First-principles data

crystal	symmetry	system	theory	net magnetic moment μ [μB/atom]
americium(III) oxybromide	-	free-standing 2D crystal, under an in-plane biaxial strain of +0.75%	DFT-r2SCAN	2.00
monoclinic Ca2MnBiO6	C2/m	under uniaxial strain of -1.6% in the [010] direction	DFT-r2SCAN	0.32